DFT results

DFT-PBE gives InB₃Sb₄ (space group Pm) an average distance from the B site to its 4 nearest neighbors of 2.356 Å.
DFT-PBEsol predicts that RuCoPtSi6 (space group P3m1) has a density of states within about 0.2 eV of the Fermi energy of 0.352 states/eV per atom.